First-principles data

neutral H loss channel in DEA to gaseous CH<sub>3</sub>CHF<sub>2</sub> leaving CHF<sub>2</sub>CH<sub>2</sub>⁻ as a loosely bound complex, parent molecule: 1,1-difluoroethane by PBE0-D3(BJ)//ωB97X-D3(BJ) (remark: not checked against measurements) → thermochemical threshold energy at 0 K 2.60 eV
dissociative attachment process e + SbFBr → F⁻ + SbBr in the gas phase by ωB97M-V//ωB97X-D3(BJ) (remark: not checked against measurements) → thermochemical threshold energy at 0 K 0.97 eV
MoCl<sub>3</sub> + I⁺ + 2e⁻ channel in the electron ionization of gas-phase MoCl<sub>3</sub>I by PBE0-D3(BJ)//ωB97X-D3(BJ) (remark: not checked against measurements; includes a large, rough spin-orbit shift) → thermochemical threshold energy at 0 K 12.56 eV
gas-phase dissociative ionization e⁻ + Mo(NtBu)(OH) → Mo(NtBu) + OH⁺ + 2 e⁻ by PBE0-D3(BJ)//ωB97X-D3(BJ) (remark: not checked against measurements; a ground state's spin is unsure) → thermochemical threshold energy at 0 K 18.16 eV
ion-pair production in the gas phase (e + SiHF<sub>2</sub>Br → SiHFBr⁺ + F⁻ + e) by ωB97M-V//ωB97X-D3(BJ) (remark: not checked against measurements) → thermochemical threshold energy at 0 K 11.25 eV
gas-phase dissociative electron attachment e⁻ + TaCl2(NMe2) → TaCl2 + NMe2⁻ by ωB97M-V//ωB97X-D3(BJ) (remark: not checked against measurements; a ground state's spin is unsure; spin-contaminated) → thermochemical threshold energy at 0 K 3.64 eV
gas-phase ion-pair formation e⁻ + ScCl2(SMe) → ScCl(SMe)⁺ + Cl⁻ + e⁻ by B2GP-PLYP-D3(BJ)//ωB97X-D3(BJ) (remark: not checked against measurements) → thermochemical threshold energy at 0 K 8.27 eV
the gas-phase dissociative electron attachment e⁻ + InMe(hfac) → In(hfac) + CH3⁻, hfac: hexafluoroacetylacetonato by r2SCAN-D4//ωB97X-D3(BJ) (remark: not checked against measurements) → thermochemical threshold energy at 0 K 0.79 eV
gas-phase dissociative ionization e⁻ + ZrCl(OMe) → Zr(OMe) + Cl⁺ + 2 e⁻ by PBE0-D3(BJ)//ωB97X-D3(BJ) (remark: not checked against measurements; a ground state's spin is unsure) → thermochemical threshold energy at 0 K 18.29 eV
dissociative electron ionisation of an isolated ZnCl<sub>2</sub>(PH<sub>3</sub>) molecule into ZnCl(PH<sub>3</sub>)⁺, atomic chlorine and 2 outgoing electrons by PBE0-D3(BJ)//ωB97X-D3(BJ) (remark: not checked against measurements) → thermochemical threshold energy at 0 K 10.66 eV
gas-phase dissociative electron attachment e⁻ + MoO(NMe2) → Mo(NMe2)⁻ + O by PBE0-D3(BJ)//ωB97X-D3(BJ) (remark: not checked against measurements) → thermochemical threshold energy at 0 K 6.04 eV
gas-phase dissociative attachment (e + AlF<sub>2</sub>(NH<sub>2</sub>) → NH<sub>2</sub>⁻ + AlF<sub>2</sub>) by ωB97M-V//ωB97X-D3(BJ) (remark: not checked against measurements) → thermochemical threshold energy at 0 K 4.00 eV
gas-phase dissociative ionization e⁻ + GaMe2(NH3) → GaMe(NH3) + CH3⁺ + 2 e⁻ by r2SCAN-D4//ωB97X-D3(BJ) (remark: not checked against measurements) → thermochemical threshold energy at 0 K 11.82 eV
dissociative attachment process e + MoSCl → S + MoCl⁻ in the gas phase by B2GP-PLYP-D3(BJ)//ωB97X-D3(BJ) (remark: not checked against measurements; a ground state's spin is unsure) → thermochemical threshold energy at 0 K 3.42 eV
the gas-phase dissociative ionization e⁻ + HfF3(NH3) → HfF3 + NH3⁺ + 2 e⁻ by ωB97M-V//ωB97X-D3(BJ) (remark: not checked against measurements) → thermochemical threshold energy at 0 K 11.02 eV
gas-phase ion-pair formation e⁻ + MgHEt → MgH⁺ + C2H5⁻ + e⁻ by CCSD(T)//ωB97X-D3(BJ) (remark: not checked against measurements) → thermochemical threshold energy at 0 K 9.58 eV
gas-phase ion-pair formation e⁻ + SiMe3(Me-amd) → SiMe3⁺ + Me-amd⁻ + e⁻, Me-amd: N,N'-dimethylacetamidinato by ωB97M-V//ωB97X-D3(BJ) (remark: not checked against measurements) → thermochemical threshold energy at 0 K 8.55 eV
dissociative electron ionisation of an isolated COBr molecule into CO⁺, atomic bromine and 2 outgoing electrons by PBE0-D3(BJ)//ωB97X-D3(BJ) (remark: not checked against measurements) → thermochemical threshold energy at 0 K 14.19 eV
SnCl<sub>2</sub>(OH) + Cl⁺ + 2e⁻ channel in the electron ionization of gas-phase SnCl<sub>3</sub>(OH) by r2SCAN-D4//ωB97X-D3(BJ) (remark: not checked against measurements) → thermochemical threshold energy at 0 K 16.53 eV
gas-phase dissociative electron attachment e⁻ + ZnMe(GeH3) → ZnMe⁻ + GeH3 by B2GP-PLYP-D3(BJ)//ωB97X-D3(BJ) (remark: not checked against measurements) → thermochemical threshold energy at 0 K 2.15 eV
the gas-phase dissociative ionization e⁻ + TaClBr3 → TaBr3 + Cl⁺ + 2 e⁻ by CCSD(T)//ωB97X-D3(BJ) (remark: not checked against measurements; a ground state's spin is unsure) → thermochemical threshold energy at 0 K 17.33 eV
gas-phase ion-pair formation e⁻ + SnMe2 → SnMe⁺ + CH3⁻ + e⁻ by ωB97M-V//ωB97X-D3(BJ) (remark: not checked against measurements) → thermochemical threshold energy at 0 K 9.04 eV
gas-phase dissociative electron attachment e⁻ + Mg(OEt)2 → Mg(OEt) + OEt⁻ by r2SCAN-D4//ωB97X-D3(BJ) (remark: not checked against measurements) → thermochemical threshold energy at 0 K 2.23 eV
dissociative electron ionisation of an isolated SiHF<sub>2</sub>I molecule into SiHF<sub>2</sub>⁺, atomic iodine and 2 outgoing electrons by CCSD(T)//ωB97X-D3(BJ) (remark: not checked against measurements) → thermochemical threshold energy at 0 K 11.67 eV
the gas-phase dissociative electron attachment e⁻ + Al(vinyl)Cl2 → Al(vinyl)Cl⁻ + Cl by CCSD(T)//ωB97X-D3(BJ) (remark: not checked against measurements) → thermochemical threshold energy at 0 K 3.41 eV
the gas-phase ion-pair formation e⁻ + AlMe3(NCMe) → AlMe2(NCMe)⁺ + CH3⁻ + e⁻, NCMe: acetonitrile by CCSD(T)//ωB97X-D3(BJ) (remark: not checked against measurements) → thermochemical threshold energy at 0 K 8.19 eV
the gas-phase ion-pair formation e⁻ + CF3OH → CF2OH⁺ + F⁻ + e⁻, parent molecule: trifluoromethanol by PBE0-D3(BJ)//ωB97X-D3(BJ) (remark: not checked against measurements) → thermochemical threshold energy at 0 K 9.91 eV
ion-pair production in the gas phase (e + SbOF → SbF⁺ + O⁻ + e) by r2SCAN-D4//ωB97X-D3(BJ) (remark: not checked against measurements) → thermochemical threshold energy at 0 K 11.98 eV
the gas-phase dissociative electron attachment e⁻ + Os(OH)3 → Os(OH)2 + OH⁻ by CCSD(T)//ωB97X-D3(BJ) (remark: not checked against measurements; includes a large, rough spin-orbit shift; a ground state's spin is unsure) → thermochemical threshold energy at 0 K 1.67 eV
gas-phase GeH(NH<sub>2</sub>)<sub>2</sub>⁺ production via e⁻ + GeH(NH<sub>2</sub>)<sub>3</sub> → GeH(NH<sub>2</sub>)<sub>2</sub>⁺ + NH<sub>2</sub> + 2e⁻ by ωB97M-V//ωB97X-D3(BJ) (remark: not checked against measurements) → thermochemical threshold energy at 0 K 9.94 eV
gas-phase dissociative attachment (e + CH<sub>3</sub>CF<sub>2</sub> → CH<sub>3</sub>⁻ + CF<sub>2</sub>), parent molecule: 1,1-difluoroethyl radical by PBE0-D3(BJ)//ωB97X-D3(BJ) (remark: not checked against measurements) → thermochemical threshold energy at 0 K 2.88 eV
dissociative attachment process e + SiHFClI → F⁻ + SiHClI in the gas phase by r2SCAN-D4//ωB97X-D3(BJ) (remark: not checked against measurements) → thermochemical threshold energy at 0 K 3.02 eV